First-principles data

Formula	Symmetry	System	Theory	Remark	Result
Bi segregated at the Σ3 (111)[1-10] symmetric tilt grain boundary in fcc Cu	-	A = 0.66 nm² per solute	r²SCAN	only its sign was checked against measurements	Rice-Wang change in the work of separation per solute atom (negative if embrittling) (solute at its most stable site on either fracture surface) -2.82 eV; change in the work of separation per area (solute at its most stable site on either fracture surface) -0.68 J/m²
Co(CH3C(O)CHC(CH2)O)(acac) adsorbed on Al/Co-terminated CoAl(110)	-	acac: acetylacetonate	rev-vdW-DF2	the program warned about an electronic state	net Bader charge on the adsorbate -1.52 e; work function change on adsorption (one adsorbate per 1.6 nm²) -0.84 eV; highest harmonic wavenumber of the adsorbate 3102 cm-1
*CHCHCHC decomposition to *CHCHC + *CH over the Ni/Si-terminated (010) facet of NiSi (lattice constants b < a < c)	-	-	harmonic transition-state theory on r²SCAN+rVV10//rev-vdW-DF2	the same calculation in rev-vdW-DF2 missed its lab check on barriers; the surface itself rearranges	log10 of the forward rate constant in s⁻¹ (200 °C) -6.1; log10 of the forward rate constant in s⁻¹ (300 °C) -2.7; log10 of the forward rate constant in s⁻¹ (400 °C) -0.4; log10 of the backward rate constant in s⁻¹ (300 °C, per site at unit coverages) -3.9
amorphous ternary oxide containing indium and gallium in a mole ratio of 2 to 1	-	O atom (bonded to 2 In and 1 Ga; 3.61 Å from the defect) at interstitial H (charge -1; as H on metal; nearest metals Ga at 1.8 Å, In at 1.8 Å, In at 2.9 Å, Ga at 3.0 Å and Ga at 3.3 Å)	HSE06 on r²SCAN geometries	such values missed their lab check; a learned potential made the glass; usually not the lowest form at this charge	quadrupole coupling C_Q of ¹⁷O 4.78 MHz
(2×1)-reconstructed Ge(100) surface with each dimer atom capped by a single Cl	-	etch step (*Ge)2(*GeCl)GeCl + Br2(g) → (*Ge)2GeBrCl + *GeBrCl (Br2 breaking the Ge-Ge dimer bond), simulation box with 1.28 nm² in-plane area	HSE06-D3(BJ)//r²SCAN+rVV10 with a ωB97M-V cluster correction	r2SCAN+rVV10 missed its lab check on barriers; a lower path may exist	activation barrier (from the adsorbed state) 0.61 eV; transition-state energy (relative to the separated reactants) 0.38 eV; reverse barrier 1.30 eV; overall barrier (largest rise from any state to a later one) 0.64 eV
the gas-phase dissociation Fe(OH)(Me-amd)⁻ (rearranged) → Fe(Me-amd) + OH⁻	-	Me-amd: N,N'-dimethylacetamidinato	ωB97M-V//ωB97X-D3(BJ)	not checked against measurements; a ground state's spin is unsure	dissociation energy at 0 K 3.36 eV
RuCl(CO)2* fragmentation step giving RuCl(CO)* + CO* on an Ru(0001) slab	-	-	rev-vdW-DF2	this method missed its lab check	activation barrier from the adsorbed reactant 0.11 eV
low-density amorphous InGaZnO4 (5.53 g/cm³)	-	Zn atom (bonded to 5 O; 2.86 Å from the defect) at interstitial H (charge +1; as a hydroxyl; nearest metals Ga at 2.4 Å, Ga at 2.6 Å, Zn at 2.6 Å, Zn at 2.9 Å and Ga at 3.0 Å)	LAK on r²SCAN geometries	such values missed their lab check; a learned potential made the glass	quadrupole coupling C_Q of ⁶⁷Zn -10.6 MHz
SiMe3(NHSiMe3) adsorbed on Si(111), with one CH3 on each top Si atom	-	coverage 0.87 per nm², intact	r²SCAN+rVV10	-	deformation energy of the surface 0.00 eV; deformation energy of the adsorbate 0.02 eV; interaction energy of the deformed adsorbate and surface -0.44 eV; nonlocal dispersion term of the adsorption energy -0.35 eV
gaseous H2O2	-	partial pressure 10 Pa in 100 Pa of N2	unimolecular rate theory on CCSD(T)//PBE0-D3(BJ)	the same calculation in ωB97M-V missed its lab check on main-group rates; faster routes may be missing	log10 of an upper bound on the total one-step unimolecular decomposition rate in s⁻¹ (100 °C) -17.2; log10 of an upper bound on the total one-step unimolecular decomposition rate in s⁻¹ (200 °C) -11.5; log10 of an upper bound on the total one-step unimolecular decomposition rate in s⁻¹ (300 °C) -7.8; log10 of an upper bound on the total one-step unimolecular decomposition rate in s⁻¹ (400 °C) -5.2; temperature at which an upper bound on the total one-step unimolecular decomposition rate reaches 0.01 s⁻¹ 585 °C
BH2Br(ads) → BH2(ads) + Br(ads) on the Mo(110) surface	-	-	optB88-vdW//rev-vdW-DF2	not checked against measurements	reaction energy (each species adsorbed separately) -1.03 eV
amorphous In-Ga oxide (In:Ga = 3:1)	-	In atom (neighbours O at 2.08, 2.12, 2.23, 2.26, 2.27 and 2.31 Å; nearest metal In at 3.21 Å; 5.44 Å from the defect) at an O vacancy (charge +1; the missing O was bonded to 3 In and 1 Ga; nearest metals In at 2.1 Å, In at 2.1 Å, Ga at 2.4 Å, In at 2.6 Å and In at 3.6 Å)	LAK on r²SCAN geometries	not checked against measurements; a learned potential made the glass; it may ionize in a larger cell; the isotropic part lacks core polarization; this form is never the stable one in HSE06	isotropic ¹¹⁵In hyperfine coupling 68.8 MHz; principal ¹¹⁵In hyperfine value (smallest in size) 67.3 MHz; principal ¹¹⁵In hyperfine value (middle in size) 67.5 MHz; principal ¹¹⁵In hyperfine value (largest in size) 71.6 MHz
amorphous TiO2 with 4.1 OH per nm²	-	reaction [C2H5O]* + Ru(EtCp)2 → EtCp* + [C2H5O]Ru(EtCp) (Ru(EtCp)2 = bis(ethylcyclopentadienyl)ruthenium) at a full inhibitor layer of ethanol (bound by EtOH + OH* → C2H5O* + H2O; 4.1 per nm²), 1.46 nm² cell, gas at 10 Pa	transition-state theory on r²SCAN+rVV10	not checked against measurements; no saddle was found; one patch of a glass that a learned potential made; the products lie above the transition state; with estimated vibrations	log10 of the net rate per site in s⁻¹, ignoring competing reactions (150 °C) -26.9; log10 of the net rate per site in s⁻¹, ignoring competing reactions (250 °C) -21.1; log10 of the net rate per site in s⁻¹, ignoring competing reactions (350 °C) -17.2
gaseous PtBr	-	name: platinum monobromide	ωB97M-V without VV10//ωB97X-D3(BJ)	-	dipole moment 3.72 D
BuSH adsorbed on amorphous Si3N4 with 4.3 NH2 and 4.3 NH per nm²	-	undissociated, 0.86 molecules/nm²	rev-vdW-DF2//r²SCAN+rVV10	not checked against measurements; one small patch, and a learned potential made the glass; the surface is metastable, as it has a lower form	adsorption energy (negative if bound) -0.71 eV
Li2AgPb	F-43m	r2SCAN-optimized geometry	LAK + Boltzmann transport with a constant relaxation time	the same calculation in r2SCAN missed its lab check on Hall coefficients for a constant mean free path	ordinary weak-field Hall coefficient at 295 K (negative if electron-like) 2.37 ×10⁻¹⁰ m³/C
(31-43) TB in WC-type MoP	-	-	r²SCAN	not checked against measurements	work of separation 2.77 J/m²
cyclo[C(CH2CH3)(SiI3)CHCHCHCH](a) → cyclo[C(CH2CH3)(SiI2)CHCHCHCH](a) + I(a) step on a NiSi2(111) slab with Si termination	-	-	RPBE//rev-vdW-DF2	the barrier may be too low, as DFT didn't follow the whole path; the reactant is unbound in this method, so this means little	activation barrier from the adsorbed reactant 0.93 eV
bare W(110) surface	-	reaction HfCl4 → HfCl3* + Cl* at a full inhibitor layer of butylphosphonic acid (bound by BuPO3H2 → PC4H10O3* + ½ H2; 5.4 per nm²), 1.48 nm² surface unit cell, gas-phase pressure of 10 Pa	transition-state theory on optB88-vdW//r²SCAN+rVV10	not checked against measurements; from a constrained structure, not a true saddle; includes a rearrangement of the surface; the inhibitors move aside, over an unknown barrier; the top may be a constrained point on the way into the layer; with estimated vibrations	log10 of the reverse rate constant in s⁻¹ (250 °C) -2.5
SiOCH, modeled as methylated amorphous SiO2 with 2.8 Si-CH3 and 1.4 OH per nm²	-	reaction Ru(acac)2(CO)2 → Ru(acac)2(CO)* + CO (Ru(acac)2(CO)2 = bis(acetylacetonato)dicarbonylruthenium), 1.45 nm² of surface per supercell	r²SCAN+rVV10	this method missed its lab check on barriers; one patch of a glass that a learned potential made; the slab may have a lower form	activation barrier (from the adsorbed state) 1.88 eV; transition-state energy (relative to the separated reactants) 0.80 eV
gas-phase reaction SiMe3(OEt) + NH3 → SiMe2(NH2)(OEt) + CH4	-	-	PBE0-D3(BJ)	-	magnitude of the transition state's imaginary frequency 1089 cm-1; N-H distance in the transition state (breaking bond) 1.155 Å; Si-C distance in the transition state (breaking bond) 2.422 Å; C-H distance in the transition state (forming bond) 1.567 Å; Si-N distance in the transition state (forming bond) 1.866 Å
amorphous Ga-Zn oxide (Ga:Zn = 1:2)	-	H atom (of a hydroxyl; nearest O at 0.979 and 2.01 Å; its O has Ga at 1.97 Å (which has 4 O), Zn at 1.98 Å (4 O)) at interstitial H (charge +1; as a hydroxyl; nearest metals Zn at 2.3 Å, Ga at 2.4 Å, Ga at 2.8 Å, Zn at 3.0 Å and Zn at 3.1 Å)	r²SCAN	such values missed their lab check, which had only other elements; a learned potential made the glass; includes a lasting rearrangement of the glass	quadrupole coupling C_Q of ²H 0.257 MHz; field-gradient asymmetry η 0.10
single O atom on freestanding 1L h-BN with one V_N defect	-	transition state for passage through the defect, whose two faces differ after relaxation, one taken as the upper	HSE06-D3(BJ) on r²SCAN+rVV10 geometries	-	net spin moment 1 μB; calculated gap between the filled and empty levels at Γ (in a periodic sheet of 71 atoms) 0.92 eV
amorphous ternary oxide containing gallium and zinc in a mole ratio of 5 to 1	-	Ga atom (bonded to 5 O at 1.83 to 2.18 Å), no defects, quench #1	r²SCAN	such values missed their lab check; a learned potential made the glass	quadrupole coupling C_Q of ⁷¹Ga 23.1 MHz; field-gradient asymmetry η 0.83